Calculated properties

Calculations on an O atom (bonded to 2 Ga and 1 Zn; 3.43 Å from the defect) at interstitial H (charge +1; as a hydroxyl; nearest metals Ga at 2.5 Å, Zn at 2.5 Å, Zn at 2.7 Å, Ga at 2.7 Å and Ga at 2.8 Å) in amorphous InGaZnO4 with DFT-r2SCAN (remark: such values missed their lab check; a learned potential made the glass; includes a lasting rearrangement of the glass) yield a ¹⁷O quadrupolar coupling constant C_Q of 4.98 MHz and a quadrupolar asymmetry of 0.50.